Computed values

| Compound | Symmetry | Case | Method | Remark | V/N [Å³ per atom] |
|---|---|---|---|---|---|
| In₄AsSb₃ | P4̄m2 | - | PET-OMAD-S (machine-learned potential) | - | 32.9 |
| Ga₃AlP₂As₂ | P3m1 | ε_[11̄00] = +1.6%, uniaxial | GGA-PBEsol | - | 21.6 |
| SrAuCuGe₂ | I4̄m2 | - | optB88-vdW | - | 20.5 |
| Hf2FePd9 | P-3m1 | - | MACE-MPA-0 (machine-learned potential) | not the ground state | 15.8 |
| SnGe₃O₄ | R3 | - | PET-OMat-S (machine-learned potential) | - | 16.1 |
| BeZnSnPbP₄ | I4̄ | - | HSE06 hybrid DFT | - | 21.7 |
| Sc₄As₃Sb | Cmmm | - | r2SCAN meta-GGA | - | 21.8 |
| Ca2Pt3Zn | R-3m | - | HSE06 hybrid DFT | - | 18.5 |